Relaxed structures from a DFT study of a Ge dangling bond (backed by two Si and one Ge) near the interface of SiO2 on relaxed Si0.5Ge0.5(001)

They can include metastable forms and reference structures, such as a clean host or a free molecule. Learned potentials proposed many of the starting structures, and made any amorphous part.

A reaction's end (FGe47H3O72Si89), relaxed in r2SCAN:
212
Lattice="11.1006 0 0 0 11.1006 0 0.0499 0.6202 30.3851" pbc="T T T"
O 10.441 5.561 0.111
O 10.961 0.369 0.326
O 5.462 9.237 0.412
Ge 6.655 1.179 0.514
Ge 1.607 7.246 0.524
O 3.575 11.01 0.461
Si 4.701 4.784 0.704
Si 6.615 6.31 0.732
Si 0.971 1.479 0.802
Si 9.927 10.289 0.81
Si 9.531 4.464 0.903
Si 5.866 8.319 1.704
Si 2.727 0.338 1.823
Ge 5.639 2.938 1.919
Si 2.864 5.717 1.907
Ge 0.091 8.587 1.948
Si 8.231 0.175 2.047
Ge 10.981 3.046 2.106
Si 8.198 5.662 2.318
Ge 4.237 7.204 3.221
Ge 4.135 1.601 3.298
Si 1.456 4.377 3.329
Si 6.988 9.748 3.307
Si 1.547 9.91 3.299
Ge 9.729 7.183 3.367
Ge 9.6 1.581 3.458
Si 6.941 4.18 3.548
Ge 5.539 11.187 4.648
Ge 0.045 0.135 4.694
Si 2.796 2.995 4.723
Ge 0.037 5.725 4.728
Ge 5.513 5.691 4.732
Si 2.863 8.541 4.701
Si 8.372 8.535 4.78
Si 8.329 2.929 4.925
Ge 1.437 1.567 6.102
Si 4.122 4.346 6.146
Ge 1.468 7.135 6.098
Ge 6.993 7.085 6.112
Si 4.167 9.888 6.121
Si 9.738 9.895 6.136
Ge 6.937 1.466 6.157
Si 9.738 4.353 6.162
Ge 0.044 2.975 7.522
Ge 5.552 2.958 7.509
Si 2.771 5.703 7.519
Si 8.348 5.693 7.523
Ge 0.046 8.531 7.517
Ge 5.586 8.528 7.497
Si 2.796 11.245 7.498
Si 8.354 11.216 7.529
Ge 9.715 1.549 8.896
Ge 4.14 1.554 8.909
Si 1.433 4.338 8.915
Si 6.991 4.315 8.898
Ge 4.157 7.112 8.883
Ge 9.705 7.11 8.903
Si 1.451 9.891 8.913
Si 6.99 9.874 8.908
Si 2.798 2.982 10.289
Si 8.363 2.959 10.279
Ge 5.563 5.687 10.27
Ge 11.102 5.672 10.293
Si 2.809 8.513 10.289
Si 8.329 8.518 10.283
Ge 0.036 11.248 10.306
Ge 5.586 11.25 10.293
Si 9.689 9.873 11.648
Ge 1.454 1.592 11.703
Ge 7.011 1.578 11.696
Si 4.154 4.337 11.672
Si 9.7 4.304 11.69
Ge 1.44 7.072 11.668
Ge 6.967 7.104 11.675
Si 4.177 9.877 11.665
Si 8.316 5.667 13.035
Ge 11.075 8.477 12.996
Si 2.849 11.26 13.036
Ge 0.034 3 13.121
Ge 5.605 3.045 13.065
Si 2.776 5.642 13.085
Ge 5.543 8.504 13.086
Si 8.372 11.238 13.064
Si 1.394 9.88 14.274
Ge 4.26 1.578 14.43
Ge 9.711 6.998 14.416
Si 7.028 9.841 14.421
Ge 9.707 1.573 14.48
Si 6.941 4.445 14.518
Ge 4.077 7.085 14.47
Si 1.456 4.316 14.573
Si 2.627 8.516 15.73
Si 8.323 3.032 15.812
Si 8.385 8.455 15.773
Ge 0.082 11.211 15.779
Ge 5.713 11.237 15.818
Si 2.826 2.861 15.904
Ge 0.054 5.737 15.972
Ge 5.514 5.834 15.968
Ge 3.748 10.248 16.872
Si 2.009 0.841 16.981
Si 10.19 9.399 16.955
Si 0.837 7.752 17.096
Si 7.132 1.558 17.159
Ge 9.818 4.156 17.337
Si 4.22 4.259 17.255
Si 6.953 7.312 17.274
H 10.81 3.086 17.815
O 8.365 0.912 18.067
O 7.63 6.192 18.235
O 6.377 8.456 18.318
H 3.938 9.866 18.332
Si 5.495 2.63 18.42
O 3.27 5.071 18.373
O 9.787 9.823 18.502
O 1.824 0.735 18.643
O 1.058 7.658 18.746
O 4.323 1.553 18.834
Si 8.799 5.46 19.073
Si 8.905 10.989 19.195
O 0.868 5.193 19.537
Si 2.882 1.546 19.568
O 2.213 2.999 19.628
Si 2.35 4.58 19.619
O 9.829 6.611 19.599
O 6.18 3.104 19.812
Si 0.328 6.694 19.824
Si 6.546 9.088 19.802
O 7.58 10.324 19.854
O 9.848 0.657 20.285
O 5.099 9.61 20.344
O 8.108 4.777 20.38
Si 6.669 4.209 20.868
O 5.542 5.37 20.908
O 7.064 7.964 20.869
O 2.958 4.994 21.049
O 3.145 1.021 21.058
O 3.877 7.41 21.102
O 0.662 7.153 21.331
Si 4.174 5.893 21.575
Si 4.307 8.895 21.574
Si 10.396 11.383 21.77
O 3.009 9.719 22.038
O 9.896 9.866 21.992
O 0.895 11.393 22.045
Si 2.494 11.248 22.24
O 6.812 3.472 22.285
Si 6.829 7.943 22.476
O 9.712 1.258 22.848
O 5.41 8.698 22.77
Si 0.526 6.901 22.919
O 6.827 6.431 23.029
O 4.185 5.778 23.189
O 10.993 5.458 23.265
O 7.997 8.668 23.278
Si 9.528 9.103 23.357
O 1.953 7.052 23.644
O 10.611 7.952 23.58
O 3.036 0.637 23.682
Si 6.489 3.047 23.806
O 5.077 2.286 23.927
O 9.661 3.486 24.115
Si 9.197 1.967 24.197
O 7.586 1.96 24.279
Si 3.193 6.314 24.356
Si 10.055 4.978 24.491
Si 7.134 5.914 24.539
O 9.576 10.048 24.63
Si 3.988 1.412 24.741
O 6.54 4.41 24.699
O 8.737 5.887 24.696
O 2.726 5.049 25.23
O 3.93 7.387 25.304
O 3.059 2.461 25.537
O 9.78 1.302 25.555
O 6.506 6.971 25.601
O 4.685 11.525 25.834
O 10.858 5.011 25.885
Si 10.135 10.858 25.869
O 0.636 10.669 26.015
Si 3.128 3.889 26.268
Si 5.171 7.569 26.328
O 5.244 9.127 26.765
O 4.573 4.163 26.937
Si 4.487 10.526 27.112
O 9.447 10.281 27.22
O 2.895 10.291 27.284
Si 1.426 10.903 27.417
O 2.112 3.869 27.498
Si 10.58 5 27.467
O 1.358 1.376 27.726
O 4.95 6.676 27.661
O 9.08 5.523 27.8
O 10.781 3.5 28.082
Si 5.132 5.127 28.105
O 0.535 6.041 28.139
Si 1.163 2.858 28.3
O 6.679 4.684 28.271
O 5.006 11.151 28.53
Si 10.131 9.704 28.568
O 0.603 10.136 28.582
O 10.156 8.1 28.702
Si 7.957 5.381 28.955
Si 0.123 7.044 29.339
O 4.383 4.963 29.532
O 7.437 6.786 29.625
H 7.457 2.324 29.686
O 9.321 10.319 29.816
O 1.581 2.857 29.853
O 8.587 4.444 30.137
Si 5.066 11.281 30.168
F 2.914 8.94 30.292

A reaction's end (FGe47H5O72Si89), relaxed in HSE06:
214
Lattice="11.1006 0 0 0 11.1006 0 0.0499 0.6202 30.3851" pbc="T T T"
H 2.514 8.534 0.136
O 10.441 5.554 0.16
O 10.928 0.363 0.364
O 5.361 9.197 0.44
Ge 6.634 1.196 0.545
Ge 1.62 7.38 0.549
O 3.541 10.974 0.476
Si 4.683 4.825 0.699
Si 0.944 1.477 0.789
Si 6.612 6.301 0.774
Si 9.896 10.284 0.839
Si 9.523 4.462 0.928
Si 2.686 0.338 1.832
Si 5.872 8.316 1.772
Ge 5.588 2.959 1.924
Si 2.84 5.784 1.881
Ge 0.032 8.571 1.987
Si 8.214 0.192 2.068
Ge 10.983 3.05 2.116
Si 8.188 5.649 2.347
Ge 4.221 7.204 3.25
Ge 4.098 1.61 3.302
Si 1.454 4.412 3.313
Si 6.974 9.777 3.334
Si 1.502 9.912 3.31
Ge 9.686 7.186 3.402
Ge 9.591 1.597 3.471
Si 6.913 4.172 3.559
Ge 0.022 0.143 4.71
Ge 5.506 0.103 4.657
Si 2.768 3.018 4.72
Ge 0.019 5.729 4.732
Ge 5.498 5.692 4.746
Si 2.838 8.556 4.706
Si 8.34 8.542 4.805
Si 8.309 2.936 4.935
Ge 1.415 1.585 6.104
Ge 1.449 7.142 6.102
Ge 6.965 7.091 6.129
Si 4.139 9.899 6.128
Si 9.714 9.904 6.147
Ge 6.917 1.472 6.164
Si 4.099 4.352 6.151
Si 9.717 4.363 6.166
Si 2.773 0.158 7.499
Ge 0.021 2.985 7.526
Ge 5.532 2.967 7.511
Si 2.751 5.709 7.521
Si 8.33 5.701 7.528
Ge 0.026 8.538 7.52
Ge 5.558 8.538 7.503
Si 8.332 11.221 7.537
Ge 4.12 1.561 8.911
Ge 9.695 1.558 8.898
Si 1.414 4.345 8.915
Si 6.974 4.322 8.897
Ge 4.134 7.119 8.886
Ge 9.686 7.118 8.906
Si 1.433 9.901 8.912
Si 6.969 9.879 8.91
Si 2.778 2.991 10.287
Si 8.344 2.968 10.277
Ge 5.545 5.694 10.266
Ge 11.086 5.68 10.292
Si 2.788 8.523 10.287
Si 8.308 8.524 10.282
Ge 0.019 11.256 10.304
Ge 5.568 11.257 10.292
Si 9.671 9.88 11.64
Ge 1.438 1.597 11.702
Ge 6.994 1.584 11.691
Si 4.135 4.345 11.665
Si 9.682 4.311 11.684
Ge 1.424 7.08 11.665
Ge 6.948 7.109 11.673
Si 4.159 9.883 11.661
Si 8.301 5.672 13.028
Ge 11.057 8.486 12.987
Si 2.836 11.263 13.031
Ge 11.118 3.009 13.113
Ge 5.587 3.051 13.054
Si 2.76 5.648 13.077
Ge 5.523 8.51 13.083
Si 8.357 11.243 13.052
Si 1.38 9.884 14.265
Ge 4.248 1.581 14.421
Ge 9.696 7.007 14.405
Si 7.017 9.848 14.408
Ge 9.69 1.577 14.468
Si 6.927 4.447 14.504
Ge 4.057 7.091 14.466
Si 1.442 4.325 14.562
Si 2.603 8.522 15.723
Si 8.307 3.034 15.797
Si 8.375 8.466 15.758
Ge 0.071 11.219 15.759
Ge 5.706 11.243 15.807
Si 2.813 2.866 15.883
Ge 0.036 5.745 15.955
Ge 5.505 5.834 15.95
Si 10.177 9.416 16.944
Ge 3.735 10.257 16.85
Si 1.999 0.85 16.959
Si 0.81 7.759 17.087
Si 7.124 1.566 17.154
Si 4.209 4.254 17.23
Si 6.946 7.314 17.249
Ge 9.808 4.155 17.315
H 10.797 3.08 17.788
O 8.347 0.941 18.084
O 7.635 6.201 18.204
O 3.258 5.063 18.341
O 6.365 8.461 18.28
H 3.92 9.873 18.312
Si 5.473 2.626 18.398
O 9.782 9.861 18.483
O 1.809 0.745 18.617
O 1.021 7.648 18.735
O 4.302 1.543 18.788
Si 8.781 5.448 19.052
Si 8.894 11.006 19.197
Si 2.873 1.543 19.542
O 0.855 5.176 19.489
O 2.217 2.997 19.611
Si 2.34 4.576 19.585
O 9.812 6.58 19.603
O 6.133 3.088 19.803
Si 0.31 6.666 19.806
Si 6.532 9.089 19.764
O 7.57 10.319 19.83
O 9.821 0.658 20.31
O 8.073 4.748 20.337
O 5.086 9.609 20.301
Si 6.638 4.196 20.845
O 7.046 7.958 20.817
O 5.521 5.361 20.88
O 3.151 1.02 21.028
O 2.939 5.01 21.008
O 3.872 7.415 21.076
O 0.658 7.095 21.317
Si 4.157 5.896 21.54
Si 4.304 8.9 21.538
Si 10.406 11.4 21.787
O 3.009 9.726 22.005
O 9.949 9.877 22.019
O 0.907 11.431 22.029
Si 2.503 11.255 22.216
O 6.785 3.467 22.265
Si 6.826 7.947 22.423
O 5.415 8.708 22.722
O 9.73 1.262 22.882
Si 0.508 6.845 22.901
O 6.841 6.434 22.97
O 4.165 5.769 23.148
O 7.997 8.682 23.201
O 10.974 5.406 23.255
Si 9.532 9.074 23.341
O 10.581 7.893 23.539
O 1.921 6.988 23.648
O 3.057 0.623 23.659
Si 6.479 3.06 23.793
O 5.104 2.244 23.94
Si 9.221 1.954 24.245
O 7.616 2.03 24.279
O 9.798 3.431 24.278
Si 3.202 6.304 24.336
Si 10.076 4.972 24.527
Si 7.122 5.923 24.484
Si 3.993 1.389 24.738
O 6.477 4.441 24.658
O 8.714 5.819 24.659
O 9.559 9.949 24.66
O 3.938 7.438 25.207
O 2.842 5.053 25.272
O 3.054 2.448 25.503
O 6.524 7.035 25.502
O 9.716 1.207 25.589
O 10.87 5.171 25.912
Si 10.096 10.775 25.892
O 4.654 11.501 25.853
O 0.601 10.612 26.031
Si 5.17 7.558 26.248
Si 3.164 3.848 26.282
O 5.207 9.096 26.769
O 4.595 3.991 27.014
Si 4.459 10.496 27.125
O 9.415 10.208 27.246
O 2.864 10.302 27.324
Si 1.388 10.906 27.418
O 2.104 3.859 27.473
Si 10.6 5.076 27.494
O 4.957 6.532 27.462
O 1.305 1.387 27.672
O 9.098 5.579 27.846
O 10.772 3.544 28.037
Si 5.164 5.063 28.079
O 0.562 6.067 28.221
Si 1.132 2.865 28.262
O 6.718 4.668 28.267
Si 10.114 9.695 28.608
O 0.571 10.174 28.607
O 4.99 11.097 28.561
O 10.171 8.103 28.783
Si 7.965 5.391 28.979
Si 0.147 7.064 29.429
O 4.432 4.995 29.522
F 4.351 8.001 29.455
H 7.403 2.312 29.683
O 7.412 6.775 29.662
O 1.532 2.827 29.82
O 9.292 10.328 29.839
H 4.74 8.731 29.92
O 8.582 4.444 30.159
Si 5.046 11.296 30.193

A reaction's end (FGe47H5O72Si89), relaxed in HSE06:
214
Lattice="11.1006 0 0 0 11.1006 0 0.0499 0.6202 30.3851" pbc="T T T"
H 2.103 9.809 0.018
H 1.404 10.051 0.049
O 10.429 5.556 0.148
O 10.902 0.403 0.365
O 5.505 9.233 0.403
Ge 6.728 1.176 0.51
Ge 1.631 7.151 0.537
O 3.727 11.079 0.562
Si 4.705 4.772 0.741
Si 0.963 1.475 0.8
Si 6.607 6.3 0.769
Si 9.921 10.268 0.812
Si 9.517 4.46 0.932
Si 5.86 8.316 1.709
Si 2.75 0.369 1.841
Ge 5.667 2.917 1.919
Ge 0.13 8.573 1.939
Si 2.864 5.666 1.959
Si 8.241 0.142 2.074
Ge 10.985 3.041 2.122
Si 8.198 5.664 2.346
Ge 4.225 7.204 3.228
Ge 4.144 1.625 3.324
Si 6.976 9.734 3.324
Si 1.559 9.921 3.302
Si 1.451 4.354 3.372
Ge 9.742 7.192 3.369
Ge 9.604 1.568 3.468
Si 6.942 4.171 3.56
Ge 0.049 0.127 4.702
Ge 0.03 5.723 4.743
Ge 5.51 5.689 4.734
Si 2.859 8.545 4.709
Ge 5.533 11.183 4.657
Si 2.8 2.994 4.759
Si 8.374 8.531 4.786
Si 8.33 2.92 4.933
Ge 1.44 1.553 6.118
Ge 1.466 7.136 6.106
Ge 6.996 7.076 6.114
Si 4.163 9.885 6.131
Si 9.735 9.893 6.142
Ge 6.935 1.46 6.164
Si 9.733 4.348 6.17
Si 4.121 4.355 6.162
Ge 0.044 2.971 7.525
Ge 5.551 2.958 7.514
Si 2.769 5.707 7.529
Si 8.344 5.685 7.529
Ge 0.041 8.529 7.523
Ge 5.587 8.523 7.497
Si 2.794 11.235 7.511
Si 8.353 11.212 7.535
Ge 9.711 1.549 8.899
Ge 4.136 1.553 8.914
Si 1.431 4.336 8.917
Si 6.987 4.312 8.903
Ge 4.155 7.115 8.888
Ge 9.699 7.107 8.906
Si 1.447 9.886 8.921
Si 6.988 9.87 8.909
Si 2.792 2.982 10.292
Si 8.359 2.958 10.28
Ge 5.558 5.685 10.271
Ge 11.098 5.67 10.293
Si 2.804 8.512 10.294
Si 8.322 8.515 10.284
Ge 0.032 11.247 10.308
Ge 5.583 11.247 10.293
Si 9.682 9.872 11.645
Ge 1.448 1.591 11.705
Ge 7.005 1.576 11.694
Si 4.146 4.338 11.67
Si 9.693 4.304 11.688
Ge 1.435 7.07 11.668
Ge 6.959 7.103 11.677
Si 4.17 9.878 11.664
Si 8.31 5.664 13.032
Ge 11.067 8.477 12.992
Si 2.844 11.257 13.034
Ge 0.025 3.002 13.118
Ge 5.597 3.044 13.058
Si 2.769 5.64 13.082
Ge 5.532 8.504 13.086
Si 8.367 11.236 13.057
Si 1.388 9.879 14.269
Ge 4.251 1.578 14.424
Ge 9.702 7 14.411
Si 7.022 9.844 14.411
Ge 9.695 1.573 14.475
Si 6.935 4.442 14.51
Ge 4.063 7.087 14.47
Si 1.446 4.319 14.567
Si 2.608 8.517 15.729
Si 8.312 3.03 15.806
Si 8.375 8.46 15.761
Ge 0.076 11.212 15.764
Ge 5.705 11.239 15.806
Si 2.815 2.863 15.888
Ge 0.041 5.739 15.965
Ge 5.507 5.829 15.955
Si 10.178 9.406 16.942
Ge 3.737 10.254 16.857
Si 2.002 0.846 16.965
Si 0.815 7.755 17.093
Si 7.115 1.562 17.154
Si 4.205 4.255 17.237
Ge 9.813 4.151 17.327
Si 6.945 7.31 17.256
H 10.801 3.077 17.805
O 8.331 0.921 18.079
O 7.642 6.198 18.205
O 6.359 8.446 18.298
H 3.927 9.873 18.319
Si 5.47 2.63 18.403
O 3.259 5.066 18.352
O 9.773 9.844 18.481
O 1.811 0.747 18.624
O 1.024 7.655 18.743
O 4.303 1.549 18.811
Si 8.786 5.452 19.06
Si 8.884 10.989 19.191
O 0.858 5.189 19.51
Si 2.868 1.55 19.552
O 2.208 3.004 19.614
Si 2.341 4.582 19.598
O 9.814 6.589 19.609
O 6.136 3.111 19.798
Si 0.311 6.68 19.82
Si 6.522 9.078 19.78
O 7.567 10.302 19.839
O 9.818 0.653 20.289
O 5.077 9.606 20.313
O 8.073 4.767 20.351
O 7.021 7.95 20.846
Si 6.638 4.208 20.851
O 5.517 5.369 20.914
O 3.132 1.03 21.042
O 2.941 5.006 21.024
O 3.862 7.418 21.102
O 0.648 7.119 21.331
Si 4.149 5.899 21.569
Si 4.29 8.907 21.553
Si 10.387 11.388 21.767
O 2.995 9.735 22.015
O 9.919 9.864 21.987
O 0.886 11.42 22.031
Si 2.482 11.262 22.226
O 6.794 3.469 22.264
Si 6.798 7.95 22.452
O 5.394 8.727 22.746
O 9.698 1.247 22.854
Si 0.496 6.878 22.917
O 6.783 6.45 23.027
O 4.139 5.78 23.179
O 7.982 8.674 23.219
O 10.958 5.439 23.265
Si 9.511 9.091 23.329
O 10.575 7.928 23.561
O 3.025 0.638 23.672
O 1.909 7.031 23.666
Si 6.465 3.048 23.781
O 5.068 2.264 23.901
Si 9.177 1.953 24.202
O 9.686 3.456 24.154
O 7.57 1.979 24.262
Si 3.163 6.304 24.361
Si 10.026 4.967 24.495
Si 7.09 5.912 24.525
O 9.526 10.016 24.613
Si 3.987 1.401 24.73
O 6.484 4.413 24.67
O 8.69 5.851 24.672
O 2.728 5.034 25.24
O 3.905 7.377 25.304
O 3.076 2.453 25.537
O 9.709 1.26 25.563
O 6.477 6.967 25.595
O 4.685 11.517 25.825
O 10.812 5.049 25.894
Si 10.081 10.82 25.852
O 0.59 10.658 25.955
Si 3.117 3.874 26.279
Si 5.144 7.562 26.327
O 5.208 9.12 26.766
O 4.538 4.153 26.988
Si 4.47 10.528 27.108
O 9.399 10.218 27.194
O 2.87 10.323 27.251
Si 1.383 10.89 27.349
O 2.066 3.834 27.476
Si 10.539 4.998 27.473
O 1.273 1.35 27.695
O 4.936 6.669 27.657
O 9.044 5.519 27.823
O 10.736 3.489 28.06
Si 5.108 5.131 28.135
O 0.501 6.017 28.16
Si 1.109 2.832 28.274
O 6.65 4.68 28.312
Si 10.098 9.666 28.543
O 0.565 10.071 28.474
O 4.985 11.143 28.535
O 10.127 8.072 28.743
Si 7.932 5.378 28.985
Si 0.103 7.019 29.36
O 4.364 4.995 29.565
H 7.568 2.33 29.711
O 7.414 6.778 29.659
O 1.541 2.818 29.822
O 9.335 10.325 29.798
O 8.575 4.448 30.162
F 3.076 8.626 30.245
Si 5.143 11.29 30.169

A reaction's end (FGe47H3O72Si89), relaxed in HSE06:
212
Lattice="11.1006 0 0 0 11.1006 0 0.0499 0.6202 30.3851" pbc="T T T"
O 10.423 5.576 0.135
O 10.958 0.36 0.35
O 5.466 9.233 0.425
Ge 6.658 1.172 0.517
Ge 1.605 7.235 0.539
O 3.584 11.002 0.477
Si 4.705 4.791 0.728
Si 0.969 1.473 0.798
Si 6.617 6.308 0.76
Si 9.929 10.278 0.824
Si 9.525 4.468 0.921
Si 5.867 8.319 1.717
Si 2.728 0.34 1.826
Ge 5.643 2.933 1.924
Si 2.866 5.716 1.926
Ge 0.096 8.582 1.964
Si 8.232 0.169 2.054
Ge 10.987 3.046 2.109
Si 8.198 5.659 2.341
Ge 4.237 7.208 3.232
Ge 4.133 1.604 3.304
Si 1.459 4.374 3.34
Si 6.99 9.745 3.316
Si 1.551 9.914 3.306
Ge 9.73 7.184 3.381
Ge 9.6 1.581 3.459
Si 6.939 4.172 3.559
Ge 5.539 11.186 4.649
Ge 0.045 0.135 4.696
Si 2.797 2.996 4.732
Ge 0.038 5.722 4.736
Ge 5.513 5.69 4.736
Si 2.864 8.547 4.707
Si 8.373 8.537 4.789
Si 8.331 2.926 4.932
Ge 1.438 1.565 6.106
Ge 1.47 7.136 6.102
Ge 6.994 7.083 6.116
Si 4.167 9.89 6.126
Si 9.738 9.898 6.14
Ge 6.937 1.463 6.16
Si 4.121 4.349 6.15
Si 9.737 4.352 6.167
Ge 0.045 2.975 7.524
Ge 5.553 2.96 7.509
Si 2.772 5.704 7.522
Si 8.349 5.691 7.526
Ge 0.046 8.532 7.519
Ge 5.587 8.529 7.498
Si 2.796 11.245 7.501
Si 8.355 11.215 7.532
Ge 4.14 1.556 8.911
Ge 9.715 1.551 8.898
Si 1.435 4.339 8.915
Si 6.992 4.315 8.898
Ge 4.158 7.114 8.884
Ge 9.705 7.112 8.904
Si 1.453 9.892 8.914
Si 6.993 9.873 8.908
Si 2.798 2.985 10.29
Si 8.363 2.962 10.278
Ge 5.565 5.688 10.268
Ge 11.104 5.674 10.292
Si 2.809 8.516 10.289
Si 8.328 8.519 10.283
Ge 0.038 11.25 10.305
Ge 5.588 11.251 10.291
Si 9.689 9.875 11.643
Ge 1.455 1.593 11.704
Ge 7.012 1.58 11.693
Si 4.154 4.341 11.668
Si 9.7 4.307 11.686
Ge 1.442 7.074 11.666
Ge 6.966 7.105 11.675
Si 4.177 9.879 11.662
Si 8.318 5.667 13.031
Ge 11.074 8.48 12.992
Si 2.852 11.26 13.033
Ge 0.034 3.005 13.116
Ge 5.606 3.047 13.058
Si 2.778 5.644 13.081
Ge 5.54 8.507 13.085
Si 8.374 11.239 13.056
Si 1.397 9.882 14.268
Ge 4.261 1.58 14.424
Ge 9.71 7.002 14.41
Si 7.031 9.846 14.412
Ge 9.705 1.575 14.473
Si 6.944 4.445 14.511
Ge 4.074 7.089 14.471
Si 1.457 4.322 14.565
Si 2.619 8.521 15.729
Si 8.324 3.033 15.805
Si 8.385 8.462 15.763
Ge 0.087 11.216 15.763
Ge 5.717 11.242 15.809
Si 2.826 2.867 15.889
Ge 0.052 5.742 15.962
Ge 5.519 5.834 15.958
Si 10.191 9.41 16.941
Ge 3.749 10.257 16.859
Si 2.014 0.851 16.965
Si 0.827 7.758 17.092
Si 7.131 1.565 17.157
Si 4.219 4.257 17.239
Ge 9.828 4.152 17.325
Si 6.961 7.311 17.264
H 10.819 3.078 17.799
O 8.351 0.927 18.081
O 7.656 6.193 18.208
O 6.382 8.444 18.312
H 3.939 9.874 18.321
Si 5.484 2.631 18.406
O 3.276 5.069 18.356
O 9.787 9.847 18.481
O 1.822 0.755 18.624
O 1.036 7.656 18.741
O 4.316 1.55 18.808
Si 8.803 5.448 19.061
Si 8.903 10.995 19.193
O 0.878 5.193 19.519
Si 2.882 1.552 19.552
O 2.228 3.008 19.623
Si 2.361 4.586 19.605
O 9.829 6.587 19.61
O 6.147 3.109 19.804
Si 0.326 6.683 19.822
Si 6.547 9.083 19.792
O 7.586 10.312 19.843
O 9.841 0.652 20.292
O 5.101 9.609 20.324
O 8.093 4.757 20.35
Si 6.659 4.201 20.857
O 5.545 5.367 20.925
O 7.057 7.966 20.865
O 3.148 1.027 21.04
O 2.965 5.011 21.028
O 3.892 7.42 21.11
O 0.661 7.131 21.331
Si 4.176 5.901 21.576
Si 4.315 8.91 21.564
Si 10.407 11.391 21.772
O 3.019 9.736 22.025
O 9.923 9.875 22.008
O 0.905 11.412 22.033
Si 2.502 11.262 22.228
O 6.819 3.458 22.268
Si 6.826 7.962 22.47
O 5.418 8.732 22.759
O 9.727 1.262 22.855
Si 0.518 6.89 22.918
O 6.813 6.456 23.034
O 4.164 5.781 23.186
O 10.984 5.451 23.271
O 8 8.685 23.256
Si 9.532 9.102 23.357
O 10.598 7.938 23.568
O 3.042 0.649 23.67
O 1.936 7.046 23.656
Si 6.496 3.042 23.789
O 5.099 2.26 23.914
Si 9.212 1.963 24.207
O 9.704 3.471 24.153
O 7.604 1.976 24.274
Si 3.183 6.315 24.36
Si 10.053 4.978 24.502
Si 7.119 5.914 24.531
O 9.568 10.018 24.647
Si 4.001 1.409 24.734
O 6.519 4.412 24.671
O 8.718 5.864 24.683
O 2.735 5.051 25.241
O 3.927 7.387 25.302
O 3.091 2.472 25.527
O 9.769 1.275 25.561
O 6.497 6.963 25.601
O 4.679 11.52 25.834
O 10.841 5.054 25.899
Si 10.125 10.836 25.879
O 0.625 10.646 26.018
Si 3.137 3.89 26.275
Si 5.166 7.567 26.326
O 5.237 9.126 26.76
O 4.566 4.17 26.968
Si 4.482 10.522 27.112
O 9.442 10.27 27.234
O 2.89 10.293 27.28
Si 1.419 10.896 27.411
O 2.103 3.854 27.487
Si 10.57 5.002 27.478
O 1.344 1.369 27.703
O 4.95 6.682 27.66
O 9.074 5.522 27.827
O 10.772 3.491 28.059
Si 5.129 5.14 28.124
O 0.529 6.022 28.172
Si 1.149 2.847 28.282
O 6.672 4.693 28.295
O 4.999 11.137 28.536
Si 10.136 9.698 28.576
O 0.602 10.138 28.583
O 10.17 8.096 28.706
Si 7.952 5.383 28.98
Si 0.117 7.036 29.358
O 4.384 4.994 29.553
H 7.461 2.322 29.69
O 7.433 6.782 29.655
O 1.558 2.836 29.835
O 9.331 10.306 29.829
O 8.583 4.444 30.157
Si 5.067 11.27 30.173
F 2.909 8.912 30.29
